{"formula": "a (001) superlattice of perovskite SrTiO3 and CaTiO3", "case": "1 and 1 cation planes in turn, stress-free", "xc": "DFT (PBEsol)", "remark": "not checked against measurements", "excess energy over a mechanical mixture of 0.5 perovskite SrTiO3 and 0.5 perovskite CaTiO3 [meV per formula unit]": 61.4}